| compound | space group | case | theory | remark | result |
|---|---|---|---|---|---|
| Hf4Ru7Ge6 | Im-3m | - | r2SCAN | - | lattice constant a 8.105 Å |
| ZrTeSe4 | C2/m | - | r2SCAN+D3(BJ) | - | hole mass (harmonic mean over directions) 0.178 m_e |
| MgPd2Cu | P4/mmm | Co substituting for Pd, 1 in 16 | PBEsol | doubtful: it relaxed to a cell whose proportions differ from the given one's by over 8% | substitution energy 1.82 eV |
| Ti2FeIn | P4/mmm | (110) surface, 6.1 Å film | PBEsol | - | surface energy 1.72 J/m² |
| ordered Cd0.125Zn0.875Se0.125Te0.875 | Pm | neutral H interstitial, 32-site supercell | r2SCAN | - | calculated widest gap near the Fermi level 1.112 eV; calculated gap between filled and empty levels 0.000 eV |
| VW2CN2 | P-6m2 | - | PBEsol | - | density of states within about 0.4 eV of the Fermi level 0.346 states/eV per atom |
| Pd4Pt2Ge3 | Amm2 | - | HSE06 | - | density of states within about 0.4 eV of the Fermi level 0.171 states/eV per atom |
| SrCuAl2 | R-3m | Ca substituting for Sr, 1 in 8 | MACE-MPA-0 (machine-learned potential) | - | substitution energy 0.06 eV |
| Ni3Fe2Pt | P1 | - | r2SCAN | - | volume 11.9 Å³ per atom |
| BaSr2In | P4mm | - | r2SCAN | - | volume 47.4 Å³ per atom |
| ordered Mg0.25Hg0.25Zn0.5S | Cm | - | OFR2 | - | formation energy -0.86 eV per atom |
| Hf4ZrS8Te2 | C2/m | sheet, 1 layer | r2SCAN+D3(BJ) | - | electron affinity 4.99 eV |
| Ag2ZnF5(001) surface | Cmcm | 15.9 Å thick | PBEsol | - | work function 6.81 eV |
| Sc3Zn2Ga | P4/mmm | - | SevenNet-l3i5 (machine-learned potential) | without LO-TO splitting | highest zone-center phonon 181 cm⁻¹ |
| BaNiGa2 | Cmcm | - | PET-OMat-S (machine-learned potential) | - | formation energy -0.41 eV per atom |
| HfNb2B4 | Immm | Ga-for-B substitution (9-fold site), substitution level 1/20 | r2SCAN | - | substitution energy 2.38 eV |